r²SCAN run on InAl2P3 (I-4m2), +3% uniaxial strain along [001] finished: average transverse strain = -0.962 %